O substituting for N at the 180° domain wall on (10-10) in wurtzite AlN, the zigzag inversion boundary IDB*, charge +1, one defect per 185 Å² of wall
functional: PBEsol on r2SCAN+rVV10 geometries
remark: not checked against measurements; uncorrected for its images' field, which can attract the wall
defect binding energy at the domain wall, where positive values favour binding: 0.131 eV
magnitude of the defect energy difference between the two domains: 0.000 eV

Hf substituting for Al at the 180° domain wall on (21-30) in wurtzite AlN, an IDB* with a kink every 2½ cells, whose step moves those kinks, charge +1, one defect per 82 Å² of wall
functional: HSE06 on r2SCAN+rVV10 geometries
remark: not checked against measurements; uncorrected for its images' field, which can attract the wall
defect binding energy at the domain wall, where positive values favour binding: 0.041 eV
magnitude of the defect energy difference between the two domains: 0.000 eV

(Al_Zr, V_O) defect pair at the 180° domain wall parallel to (100) in the polar orthorhombic Pca2₁ phase of ZrO2, with the tetragonal pattern kept and the polar layers in register, charge +1, defect at (0, 0, 0) and (0.25, -0.25, 0.25) of the non-polar parent's cell, 3-fold O site, one defect per 51 Å² of wall
functional: HSE06 on r2SCAN+rVV10 geometries
remark: not checked against measurements; the defect partly reverses its neighbours; the wall slides freely from some places; the fixed cell favours places midway through a step; uncorrected for its images' field, which can attract the wall
defect binding energy at the domain wall, where positive values favour binding: 0.149 eV

As substituting for N at the 180° domain wall on (11-20) in wurtzite AlN, the armchair inversion boundary, charge 0, one defect per 107 Å² of wall
functional: HSE06 on r2SCAN+rVV10 geometries
remark: not checked against measurements
defect binding energy at the domain wall, where positive values favour binding: 0.033 eV
magnitude of the defect energy difference between the two domains: 0.000 eV

Al substituting for Zn at the 180° domain wall on (11-20) in wurtzite ZnO, the armchair inversion boundary, charge +1, one defect per 116 Å² of wall
functional: r2SCAN on r2SCAN+rVV10 geometries
remark: not checked against measurements; uncorrected for its images' field, which can attract the wall
defect binding energy at the domain wall, where positive values favour binding: 0.052 eV
magnitude of the defect energy difference between the two domains: 0.000 eV

Al substituting for Hf at the 180° domain wall on (110) in ferroelectric orthorhombic (Pca2_1) Hf0.5Zr0.5O2, with the tetragonal pattern reversed and the polar layers in register, cations ordered in planes that alternate along c, charge -1, defect at (0, 0, 0) of the non-polar parent's cell, one defect per 74 Å² of wall
functional: HSE06 on r2SCAN+rVV10 geometries
remark: not checked against measurements; uncorrected for its images' field, which can attract the wall
defect binding energy at the domain wall, where positive values favour binding: 0.098 eV
magnitude of the defect energy difference between the two domains: 0.000 eV

Nb_Ti at the 180° domain wall parallel to (100) in the tetragonal phase of PbTiO3, with a and b clamped to SrTiO3, charge +1, defect at (0.5, 0.5, 0.5) of the non-polar parent's cell, one defect per 145 Å² of wall
functional: r2SCAN on r2SCAN+rVV10 geometries
remark: not checked against measurements; uncorrected for its images' field, which can attract the wall
defect binding energy at the domain wall, where positive values favour binding: 0.034 eV
magnitude of the defect energy difference between the two domains: 0.000 eV

Zr_Ti at the 180° domain wall parallel to (100) in the tetragonal phase of PbTiO3, with a and b clamped to SrTiO3, charge 0, defect at (0.5, 0.5, 0.5) of the non-polar parent's cell, one defect per 65 Å² of wall
functional: PBEsol on r2SCAN+rVV10 geometries
remark: not checked against measurements
defect binding energy at the domain wall, where positive values favour binding: 0.067 eV
magnitude of the defect energy difference between the two domains: 0.001 eV

N substituting for O at the 180° domain wall on (010) in ferroelectric orthorhombic (Pca2_1) Hf0.5Zr0.5O2, with the tetragonal pattern kept and the polar layers in register, cations ordered in planes that alternate along c, charge -1, defect at (0.25, 0.75, 0.25) of the non-polar parent's cell, 3-fold O site, one defect per 53 Å² of wall
functional: PBEsol on r2SCAN+rVV10 geometries
remark: not checked against measurements; the wall slides freely from some places; the wall is held partway through a step, so it depends on the defects' spacing; uncorrected for its images' field, which can attract the wall
defect binding energy at the domain wall, where positive values favour binding: 0.272 eV

N replacing a host O atom at the 180° domain wall lying in the (11-20) plane of ferroelectric LiNbO3 (R3c), the Y wall, charge -1, defect at (0.875, 0.25, 0.625) of the non-polar parent's rhombohedral cell, one defect per 82 Å² of wall
functional: HSE06 on r2SCAN+rVV10 geometries
remark: not checked against measurements; uncorrected for its images' field, which can attract the wall
defect binding energy at the domain wall, where positive values favour binding: 0.078 eV
magnitude of the defect energy difference between the two domains: 0.001 eV

Sc_Al–V_N pair at the 180° domain wall lying in the (11-20) plane of wurtzite AlN, the armchair inversion boundary, charge +1, defect at (0.333, 0.667, 0) and (-0.333, 0.333, 0) of the non-polar parent's cell, one defect per 107 Å² of wall
functional: r2SCAN+rVV10
remark: not checked against measurements; uncorrected for its images' field, which can attract the wall
defect binding energy at the domain wall, where positive values favour binding: 0.294 eV
magnitude of the defect energy difference between the two domains: 0.000 eV

La in place of Hf at the 180° domain wall on (010) in polar orthorhombic (Pca21) HfO2, with the tetragonal pattern reversed and the polar layers in register, which is locally Pbca, charge -1, defect at (0, 0, 0) of the non-polar parent's cell, one defect per 53 Å² of wall
functional: LDA on r2SCAN+rVV10 geometries
remark: not checked against measurements; uncorrected for its images' field, which can attract the wall
defect binding energy at the domain wall, where positive values favour binding: 0.072 eV
magnitude of the defect energy difference between the two domains: 0.000 eV

polar orthorhombic Pca2₁ Hf0.5Zr0.5O2 with an O vacancy at the 180° domain wall on (110), with the tetragonal pattern reversed and the polar layers in register, cations ordered in planes that alternate along c, charge 0, defect at (0.25, 0.25, 0.25) of the non-polar parent's cell, 4-fold O site, one defect per 74 Å² of wall
functional: PBEsol on r2SCAN+rVV10 geometries
remark: not checked against measurements
defect binding energy at the domain wall, where positive values favour binding: 0.050 eV
magnitude of the defect energy difference between the two domains: 0.033 eV

(Si_Hf, V_O) defect pair at the 180° domain wall parallel to (010) in the polar orthorhombic Pca2₁ phase of Hf0.5Zr0.5O2, with the tetragonal pattern kept and the polar layers in register, cations ordered in planes that alternate along c, charge 0, defect at (0, 0, 0) and (0.25, -0.25, 0.25) of the non-polar parent's cell, 3-fold O site, one defect per 53 Å² of wall
functional: HSE06 on r2SCAN+rVV10 geometries
remark: not checked against measurements; the defect partly reverses its neighbours; the wall slides freely from some places
defect binding energy at the domain wall, where positive values favour binding: 0.667 eV

Mg substituting for Al at the 180° domain wall on (10-10) in wurtzite AlN, the zigzag inversion boundary IDB*, at +2% biaxial strain across the polar axis, charge -1, one defect per 93 Å² of wall
functional: r2SCAN+rVV10
remark: not checked against measurements; uncorrected for its images' field, which can attract the wall
defect binding energy at the domain wall, where positive values favour binding: 0.113 eV
magnitude of the defect energy difference between the two domains: 0.000 eV

Ca in place of Al at the 180° domain wall on (11-20) in wurtzite AlN, the armchair inversion boundary, charge -1, one defect per 107 Å² of wall
functional: PBEsol on r2SCAN+rVV10 geometries
remark: not checked against measurements; uncorrected for its images' field, which can attract the wall
defect binding energy at the domain wall, where positive values favour binding: 0.049 eV
magnitude of the defect energy difference between the two domains: 0.000 eV

polar orthorhombic Pca2₁ HfO2 with an O vacancy at the 180° domain wall on (100), with the tetragonal pattern reversed and the polar layers in register, charge 0, defect at (0.25, 0.75, 0.25) of the non-polar parent's cell, 3-fold O site, one defect per 51 Å² of wall
functional: LDA on r2SCAN+rVV10 geometries
remark: not checked against measurements; the wall slides freely from some places
defect binding energy at the domain wall, where positive values favour binding: 0.331 eV

polar orthorhombic Pca2₁ ZrO2 with an O vacancy at the 180° domain wall on (010), with the tetragonal pattern reversed and the polar layers in register, which is locally Pbca, charge +2, defect at (0.25, 0.75, 0.25) of the non-polar parent's cell, 3-fold O site, one defect per 54 Å² of wall
functional: r2SCAN on r2SCAN+rVV10 geometries
remark: not checked against measurements; uncorrected for its images' field, which can attract the wall
defect binding energy at the domain wall, where positive values favour binding: -0.002 eV
magnitude of the defect energy difference between the two domains: 0.001 eV

Na replacing a host Li atom at the 180° domain wall lying in the (11-20) plane of ferroelectric LiNbO3 (R3c), the Y wall, charge 0, defect at (0.25, 0.25, 0.25) of the non-polar parent's rhombohedral cell, one defect per 82 Å² of wall
functional: PBEsol on r2SCAN+rVV10 geometries
remark: not checked against measurements
defect binding energy at the domain wall, where positive values favour binding: 0.019 eV
magnitude of the defect energy difference between the two domains: 0.001 eV

Si substituting for Al at the 180° domain wall on (10-10) in wurtzite AlN, the zigzag inversion boundary IDB*, at +4% biaxial strain across the polar axis, charge +1, one defect per 94 Å² of wall
functional: r2SCAN on r2SCAN+rVV10 geometries
remark: not checked against measurements; uncorrected for its images' field, which can attract the wall
defect binding energy at the domain wall, where positive values favour binding: 0.064 eV
magnitude of the defect energy difference between the two domains: 0.000 eV

Nb substituting for Ga at the 180° domain wall on (21-30) in wurtzite GaN, an IDB* with a kink every 2½ cells, whose step moves those kinks, charge +2, one defect per 87 Å² of wall
functional: PBEsol on r2SCAN+rVV10 geometries
remark: not checked against measurements; uncorrected for its images' field, which can attract the wall
defect binding energy at the domain wall, where positive values favour binding: 0.201 eV
magnitude of the defect energy difference between the two domains: 0.001 eV

Mg substituting for Ti with an associated O vacancy at the (100) 180° domain wall in the tetragonal phase of PbTiO3, with a and b clamped to SrTiO3, charge 0, defect at (0.5, 0.5, 0.5) and (0.5, 0, 0.5) of the non-polar parent's cell, one defect per 65 Å² of wall
functional: LDA on r2SCAN+rVV10 geometries
remark: not checked against measurements
defect binding energy at the domain wall, where positive values favour binding: 0.506 eV
magnitude of the defect energy difference between the two domains: 0.001 eV

N_O at the 180° domain wall parallel to (100) in the tetragonal phase of PbTiO3, with a and b clamped to SrTiO3, charge -1, defect at (0, 0.5, 0.5) of the non-polar parent's cell, one defect per 65 Å² of wall
functional: r2SCAN on r2SCAN+rVV10 geometries
remark: not checked against measurements; uncorrected for its images' field, which can attract the wall
defect binding energy at the domain wall, where positive values favour binding: 0.038 eV
magnitude of the defect energy difference between the two domains: 0.000 eV

La in place of Hf paired with a vacancy of O at the 180° domain wall on (110) in polar orthorhombic (Pca21) Hf0.5Zr0.5O2, with the tetragonal pattern reversed and the polar layers in register, cations ordered in planes that alternate along c, charge +1, defect at (0, 0, 0) and (0.25, -0.25, 0.25) of the non-polar parent's cell, 3-fold O site, one defect per 74 Å² of wall
functional: HSE06 on r2SCAN+rVV10 geometries
remark: not checked against measurements; the defect changes its form as the wall passes; a layer can be half reversed, so the wall's places are only nominal; uncorrected for its images' field, which can attract the wall
defect binding energy at the domain wall, where positive values favour binding: 1.240 eV